Simulation summary

[PBE] RuPdSi2 (Pmn21): ΔHf = -0.6 eV/atom
[MACE-MPA-0 (machine-learned potential)] ZrFeBC (P4mm): ΔHf = -0.4 eV/atom